We ran HSE06 + spin-orbit coupling on electrons in GeSb2Te4 (R3m) and found that its highest power factor over relaxation time (300 K) is 15 ×10¹⁰ W/(m K² s), its highest power factor over relaxation time (600 K) is 31 ×10¹⁰ W/(m K² s) and its highest power factor over relaxation time (900 K) is 41 ×10¹⁰ W/(m K² s).

We ran r²SCAN+U on CaBiCoO5 (P2_1/c, #14) (remark: without LO-TO splitting) and found that its highest zone-center phonon is 669 cm-1.

When Mg8V5O16 (P1) is calculated with r²SCAN+U, the calculated band gap is 0.73 eV.

We ran DFT-r2SCAN on Ag2Hf(PO4)2 (P-3) (remark: has imaginary modes) and found that its most imaginary phonon frequency is -39 cm-1, its highest phonon frequency is 1219 cm-1 and its highest longitudinal phonon frequency at gamma is 1219 cm-1.